Simulation summary

magnesium metavanadate [C2/m, #12] was studied in GGA-PBEsol, where its mean nearest-neighbour (NN) distance of vanadium for a coordination number of 5 equals 1.817 Å.